Formula; Space group; Theory; Remark; Formation energy per atom [eV atom⁻¹]; experiment
orthorhombic TiTe₂ (titanium telluride); No. 60; optB86b-vdW; doubtful: it includes the strain energy of another functional's geometry; -0.62; TiTe2 (P-3m1): formation enthalpy -50.9 kcal/mol